According to GGA-PBEsol, CaPbHf2O6 (P4/mmm) has a formation energy per atom of -2.88 eV/atom.
According to LDA, B1 In1 N2 (P-6m2, no. 187) has a formation energy per atom of 0.99 eV/atom.
According to WC, Ta3NbC2 (P21/m) (remark: doubtful: it includes the strain energy of another functional's geometry) has a formation energy per atom of -0.64 eV/atom.
According to PBE+U, GdBS3 (Pna21) has a formation energy per atom of -1.51 eV/atom.